Computed values

compound	symmetry	method	result
tetragonal MgCuZn$_{2}$Se$_{4}$	I-42m	PBEsol	G$_{Hill}$ 14.36 GPa; Hill-averaged Young's modulus 39.97 GPa; C$_{11}$ 69.99 GPa; C$_{12}$ 57.35 GPa; C$_{13}$ 56.15 GPa; C$_{33}$ 77.14 GPa
Mg3Sr	Fm-3m	PBEsol	G$_{Hill}$ 14.67 GPa; Hill-averaged Young's modulus 37.53 GPa; C$_{11}$ 38.91 GPa; C$_{12}$ 23.02 GPa; C$_{44}$ 22.09 GPa; ν$_{VRH}$ 0.279
orthorhombic MgScTiCSn	Pmmm	MACE-MPA-0 (machine-learned potential)	G$_{Hill}$ 66.54 GPa; Hill-averaged Young's modulus 164.1 GPa; ν$_{VRH}$ 0.233; polycrystalline longitudinal elastic wave velocity v$_{l}$ 6.271 km s⁻¹; transverse acoustic velocity v$_{T}$ in polycrystalline form 3.698 km s⁻¹; Debye temperature Θ$_{D}$ from the average sound velocity 475.2 K
hexagonal HfZrMoN$_{3}$	P6$_{3}$mc	PET-OMat-S (machine-learned potential)	G$_{Hill}$ 115.6 GPa; Hill-averaged Young's modulus 302.0 GPa; C$_{11}$ 416.0 GPa; C$_{12}$ 161.2 GPa; C$_{13}$ 193.1 GPa; C$_{33}$ 413.9 GPa